First-principles data

With a dielectric-dependent hybrid + spin-orbit coupling, we obtain for a PbSnO3/Pb0.5Ba0.5ZrO3 heterostructure, coherently strained to (001)-oriented Pb0.5Ba0.5ZrO3 a valence band lineup (first layer measured from the second layer) of 0.129 eV, a calculated bandgap of the first layer of 2.86 eV and a calculated bandgap of the second layer of 4.50 eV.